[r2SCAN with semicore states] low-density a-InGaZnO4 model with ρ = 5.24 g·cm⁻³, In atom (bonded to 5 O at 2.03 to 2.54 Å), defect-free, quenched sample 8 (remark: such values missed their lab check, which had only other elements; a learned potential made the glass): QCC C_Q for In-115 = -286 MHz
[r²SCAN] amorphous 10:1:1 indium-gallium-zinc oxide, In atom (bonded to 6 O; 2.99 Å from the defect) at an O vacancy holding two H (charge 0; as two H on metals; the missing O was bonded to 3 In; nearest metals In at 1.7 Å, In at 2.3 Å, In at 2.3 Å, In at 3.1 Å and In at 3.6 Å) (remark: such values missed their lab check, which had only other elements; a learned potential made the glass): QCC C_Q for In-115 = 187 MHz, quadrupolar asymmetry parameter ηQ = 0.59
[HSE06 on r2SCAN geometries] amorphous In-Zn oxide (In:Zn = 1:2), In atom (bonded to 6 O at 2.11 to 2.41 Å), defect-free, quenched sample 2 (remark: such values missed their lab check, which had only other elements; a learned potential made the glass): QCC C_Q for In-115 = -232 MHz
[r2SCAN with semicore states] amorphous 2:1:1 indium-gallium-zinc oxide, In atom (bonded to 6 O at 2.09 to 2.29 Å), defect-free, quenched sample 3 (remark: such values missed their lab check, which had only other elements; a learned potential made the glass): QCC C_Q for In-115 = -102 MHz
[r²SCAN] amorphous ternary oxide containing indium and gallium in a mole ratio of 3 to 1, In atom (bonded to 6 O at 2.09 to 2.39 Å), defect-free, quenched sample 1 (remark: such values missed their lab check, which had only other elements; a learned potential made the glass): QCC C_Q for In-115 = 297 MHz, quadrupolar asymmetry parameter ηQ = 0.31
[r²SCAN] amorphous 5:1:6 indium-gallium-zinc oxide, In atom (with a share of the trapped electrons; neighbours O at 2.10, 2.10 and 2.13 Å; nearest metal In at 2.86 Å; 1.85 Å from the defect) at an O vacancy (charge 0; the missing O was bonded to 2 In and 2 Zn; nearest metals Zn at 1.7 Å, In at 1.8 Å, In at 2.0 Å, Zn at 2.4 Å and Zn at 3.1 Å) (remark: such values missed their lab check, which had only other elements; a learned potential made the glass): QCC C_Q for In-115 = -79 MHz, quadrupolar asymmetry parameter ηQ = 0.72
[HSE06 on r2SCAN geometries] amorphous In-Ga-Zn oxide (In:Ga:Zn = 4:2:3), In atom (bonded to 6 O; 3.45 Å from the defect) at interstitial H (charge -1; as H on metal; nearest metals In at 1.8 Å, In at 2.1 Å, Zn at 2.5 Å, Ga at 2.5 Å and Zn at 3.2 Å) (remark: such values missed their lab check, which had only other elements; a learned potential made the glass; usually not the lowest form at this charge; the sign means little, as η is near 1): QCC C_Q for In-115 = -204 MHz
[LAK on r2SCAN geometries] amorphous In2O3, In atom (bonded to 5 O; 3.68 Å from the defect) at interstitial H (charge +1; as a hydroxyl; nearest metals In at 2.7 Å, In at 2.8 Å, In at 3.1 Å, In at 3.2 Å and In at 3.2 Å) (remark: such values missed their lab check, which had only other elements; a learned potential made the glass; includes a lasting rearrangement of the glass): QCC C_Q for In-115 = -196 MHz
[r²SCAN] amorphous 1:2:1 indium-gallium-zinc oxide, In atom (bonded to 6 O; 3.93 Å from the defect) at interstitial H (charge -1; as a hydroxyl; nearest metals Zn at 2.4 Å, Ga at 2.5 Å, Zn at 2.6 Å, Ga at 2.7 Å and Zn at 2.7 Å) (remark: such values missed their lab check, which had only other elements; a learned potential made the glass; it may ionize in a larger cell; metals trap two of the electrons, and in HSE06 such forms are almost never as stable as charge +1; the sign means little, as η is near 1): QCC C_Q for In-115 = 113 MHz, quadrupolar asymmetry parameter ηQ = 1
[HSE06 on r2SCAN geometries] amorphous 4:1:1 indium-gallium-zinc oxide, In atom (bonded to 5 O at 2.08 to 2.19 Å), defect-free, quenched sample 4 (remark: such values missed their lab check, which had only other elements; a learned potential made the glass): QCC C_Q for In-115 = 122 MHz
[LAK on r2SCAN geometries] amorphous ternary oxide containing indium and zinc in a mole ratio of 1 to 1, In atom (bonded to 5 O and 1 H; to 5 O without the defect; 1.96 Å from the defect) at interstitial H (charge -1; as H on metal; nearest metals In at 2.0 Å, In at 2.0 Å, Zn at 2.8 Å, In at 2.9 Å and In at 3.8 Å) (remark: such values missed their lab check, which had only other elements; a learned potential made the glass; usually not the lowest form at this charge): QCC C_Q for In-115 = 235 MHz
[r²SCAN] amorphous 1:4:1 indium-gallium-zinc oxide, In atom (bonded to 5 O; 4.00 Å from the defect) at an O vacancy (charge 0; the missing O was bonded to 3 Ga; nearest metals Ga at 1.4 Å, Ga at 1.6 Å, Ga at 2.1 Å, Ga at 2.8 Å and Ga at 3.4 Å) (remark: such values missed their lab check, which had only other elements; a learned potential made the glass): QCC C_Q for In-115 = -276 MHz, quadrupolar asymmetry parameter ηQ = 0.70
[LAK on r2SCAN geometries] amorphous 3:1:1 indium-gallium-zinc oxide, In atom (bonded to 6 O; 3.70 Å from the defect) at interstitial H (charge -1; as H on metal; nearest metals In at 1.8 Å, Ga at 1.9 Å, In at 2.8 Å, In at 3.0 Å and In at 3.2 Å) (remark: such values missed their lab check, which had only other elements; a learned potential made the glass; usually not the lowest form at this charge): QCC C_Q for In-115 = 119 MHz
[r2SCAN with semicore states] amorphous 3:1:2 indium-gallium-zinc oxide, In atom (bonded to 6 O at 2.13 to 2.38 Å), defect-free, quenched sample 3 (remark: such values missed their lab check, which had only other elements; a learned potential made the glass): QCC C_Q for In-115 = -96 MHz
[HSE06 on r2SCAN geometries] amorphous In-Ga-Zn oxide (In:Ga:Zn = 2:2:1), In atom (bonded to 6 O at 2.08 to 2.61 Å), defect-free, quenched sample 8 (remark: such values missed their lab check, which had only other elements; a learned potential made the glass): QCC C_Q for In-115 = -214 MHz
[r²SCAN] amorphous 5:1:3 indium-gallium-zinc oxide, In atom (bonded to 6 O; 3.84 Å from the defect) at an O vacancy holding one H (charge -1; as H on metal; the missing O was bonded to 1 Ga and 2 Zn; nearest metals In at 1.6 Å, In at 1.8 Å, Zn at 1.9 Å, Zn at 3.5 Å and In at 3.6 Å) (remark: such values missed their lab check, which had only other elements; a learned potential made the glass; it may ionize in a larger cell; metals trap two of the electrons, and in HSE06 such forms are almost never as stable as charge +1): QCC C_Q for In-115 = -203 MHz, quadrupolar asymmetry parameter ηQ = 0.42